| Formula | Case | Method | Remark | Integrated IR absorption intensity per cell, polarised along the surface normal [km/mol] |
|---|---|---|---|---|
| α-cristobalite SiO2(101) with 4.9 single silanols per nm² | band of the Si-O stretch of OH bonded to Si (mixed with the motion of the slab's own bonds; the higher in wavenumber of 2 such; 2 modes per cell) at the reacting site after the step O-Hf(C5H5)(OH)2* + H2O → O-Hf(OH)3* + CpH (earlier: HfCp(NMe2)3 binds at O-H and loses NMe2 as HNMe2, then H2O replaces the grafted group's NMe2 with OH, releasing HNMe2 (twice)), 1.6 nm² cell | GGA-PBEsol | not checked against measurements; the product may have lower forms | 65 |